Computed values

gaseous BrCl, name: bromine monochloride / B2GP-PLYP-D3(BJ)//ωB97X-D3(BJ) (remark: not checked against measurements) / IE_v 10.83 eV / adiabatic ionization potential 10.77 eV / vertical EA 1.09 eV / EA_ad 2.59 eV / vertical detachment energy of the anion 4.07 eV
gaseous InCl2(NEt2), name: dichloro(diethylamido)indium / r²SCAN-D4//ωB97X-D3(BJ) (remark: not checked against measurements) / IE_v 8.14 eV / vertical EA 0.43 eV / EA_ad 1.92 eV / vertical detachment energy of the anion 2.57 eV